Computed values

When a surface C atom (bonded to 3 H, and to C of the adsorbate; 0.3 Å below the adsorbate-free surface's top heavy atom) beside reacted acetic acid (turned into C3H7O2 (with CH3 from the slab, on Si)) on amorphous SiO2 with 2.1 OSiMe3 and 2.1 OH per nm² (surface concentration Γ = 0.69 nm⁻²) is calculated with r²SCAN ΔSCF on r²SCAN+rVV10 geometries (remark: its lab check passed, but had no case like this; one small patch, and a learned potential made the glass; the surface is metastable, as it has a lower form; other products may be lower), the C 1s core ionization energy (relative to the vacuum level of the surface with no adsorbate, calibrated using one experimental peak) is 289.54 eV.